First-principles data

Compound & Space group & Method & Absorption of a small sphere in water (400 to 700 nm) [μm²/μm³] & Absorption of a small sphere in water (700 to 1350 nm) [μm²/μm³] \\
\hline
CoCu3O6 & Cmmm & r²SCAN+U & 20 & 5.7 \\
Ti4NbN & C2/c & DFT-r2SCAN & 14 & 4.9 \\
Ni4GeB & C2/c & DFT-r2SCAN & 21 & 5.3 \\
Ni4Fe3V & I4/mmm & DFT-r2SCAN & 9.7 & 3.0 \\
Bi2Ag9Ca & R-3m & DFT-r2SCAN & 24 & 3.6 \\
ZnCuMg & P-4m2 & DFT-r2SCAN & 14 & 2.3 \\
Sr2Ge & P6_3/mmc & DFT-r2SCAN & 17 & 3.0 \\
ordered Zr2Sn0.5Si0.5 & P4/mcc & DFT-r2SCAN & 16 & 5.1 \\
Sn3Pd2RhScY2 & Amm2 & DFT-r2SCAN & 12 & 3.9 \\
BiPd5Sc6 & Immm & DFT-r2SCAN & 22 & 9.3 \\
AlFe2 & Cmcm & DFT-r2SCAN & 20 & 5.9 \\
NiMoTi2 & Fm-3m & DFT-r2SCAN & 9.0 & 3.4 \\
GaPd3Ba4 & Pmm2 & DFT-r2SCAN & 22 & 8.0 \\
Pd5BaP2 & Immm & DFT-r2SCAN & 19 & 8.9 \\
Zn5Rh2 & Pbam & DFT-r2SCAN & 20 & 5.0 \\
Sn3RuSr & I4mm & DFT-r2SCAN & 19 & 5.5 \\
IrCaP & I4_1md & DFT-r2SCAN & 18 & 7.5 \\
Mg4IrPt3 & P4/mmm & DFT-r2SCAN & 19 & 3.7 \\
Sn2Ga2ZnAg7 & Cmmm & DFT-r2SCAN & 12 & 2.4 \\
Pt4Rh5 & I4/mmm & DFT-r2SCAN & 7.9 & 1.6 \\
Y2Ag2GeSi & P-6m2 & DFT-r2SCAN & 20 & 3.9 \\
Ag3Pd4Mg & I4/mmm & DFT-r2SCAN & 21 & 6.4 \\
InIrBa & C2/m & DFT-r2SCAN & 18 & 7.1 \\
Pd7AgGe2 & I4/mmm & DFT-r2SCAN & 20 & 4.7 \\
La2Au4Ga3Ge & P-4m2 & DFT-r2SCAN & 20 & 6.2 \\
BaAg2In9 & P6/mmm & DFT-r2SCAN & 9.8 & 2.0 \\
CaLaPd4Si4 & P4/mmm & DFT-r2SCAN & 30 & 5.2 \\
AgPd4Y & F-43m & DFT-r2SCAN & 18 & 5.0 \\
filled skutterudite Fe4NdP12 & - & DFT-r2SCAN & 5.1 & 0.86 \\
AuPtRh2Sc4 & R-3m & DFT-r2SCAN & 27 & 6.4 \\
AlPd3Ca & Cm & DFT-r2SCAN & 22 & 5.5 \\
ScPdLaS3 & P2_1/m & DFT-r2SCAN & 7.4 & 2.6 \\